Computed values

| crystal | symmetry | functional | me* [mₑ] |
|---|---|---|---|
| tetragonal AlGaCaTe4 | P4/nbm | MS1 | 0.25 |